First-principles data

DFT-r2SCAN run on YIrSb (Pnma, orthorhombic) finished: stiffness coefficient c44 = 66.4 GPa, stiffness coefficient c55 = 57.6 GPa, stiffness coefficient c66 = 42.9 GPa
r2SCAN+rVV10 run on C11H8N2S (P21, monoclinic) finished: stiffness coefficient c44 = 5.3 GPa, stiffness coefficient c55 = 5.4 GPa, stiffness coefficient c66 = 3.3 GPa, stiffness coefficient c15 = 0.1 GPa, stiffness coefficient c25 = -1.3 GPa, stiffness coefficient c35 = 4.5 GPa
r2SCAN+rVV10 run on ZnInGaSe3S (P1, triclinic) finished: stiffness coefficient c24 = 3.0 GPa, stiffness coefficient c25 = 0.1 GPa, stiffness coefficient c26 = -1.0 GPa, stiffness coefficient c34 = 2.5 GPa, stiffness coefficient c35 = 2.6 GPa, stiffness coefficient c36 = 0.0 GPa
DFT-r2SCAN run on Ho3Cu4Ge4 (Immm) finished: stiffness coefficient c44 = 71.9 GPa, stiffness coefficient c55 = 72.6 GPa, stiffness coefficient c66 = 93.1 GPa
r2SCAN+rVV10 run on TiTeSe (P21/m) finished: stiffness coefficient c44 = 12.1 GPa, stiffness coefficient c55 = 11.7 GPa, stiffness coefficient c66 = 37.9 GPa, stiffness coefficient c15 = 3.5 GPa, stiffness coefficient c25 = -3.4 GPa, stiffness coefficient c35 = 3.6 GPa
DFT-r2SCAN run on Ca2Fe3B5 (C2, monoclinic) finished: stiffness coefficient c11 = 212 GPa, stiffness coefficient c12 = 22.2 GPa, stiffness coefficient c13 = 70.1 GPa, stiffness coefficient c22 = 319 GPa, stiffness coefficient c23 = 76.9 GPa, stiffness coefficient c33 = 265 GPa
r2SCAN+U run on Mg2CrTaO6 (P21/m) finished: stiffness coefficient c11 = 312 GPa, stiffness coefficient c12 = 93.3 GPa, stiffness coefficient c13 = 135 GPa, stiffness coefficient c22 = 371 GPa, stiffness coefficient c23 = 104 GPa, stiffness coefficient c33 = 381 GPa
DFT-r2SCAN run on MnSnS2 (R-3m) finished: stiffness coefficient c11 = 92.6 GPa, stiffness coefficient c12 = 42.7 GPa, stiffness coefficient c13 = 31.1 GPa, stiffness coefficient c33 = 164 GPa, stiffness coefficient c44 = 7.3 GPa, stiffness coefficient c14 = 5.3 GPa